With DFT-PBEsol, we obtain for Ge substituting for Al in In2GaAlO6 (P-6m2) (1 in 4) an a-axis length of 3.314 angstrom, a unit-cell parameter c of 12.03 angstrom, an average distance from the dopant site to its 5 nearest neighbors of 1.883 angstrom and a volume change per atom of 1.633 %. With revPBE+D3(BJ), we obtain for BiSbBr6 (C2) a calculated direct gap Eg,dir of 2.349 eV. Calculations on a sheet of BN with HSEsol yield a conduction band minimum below the vacuum level of 0.93 eV. With DFT-PBEsol, we obtain for the (001) surface of CuS2 (Pa-3) (11.4 Å film) a work function φ of 5.18 eV.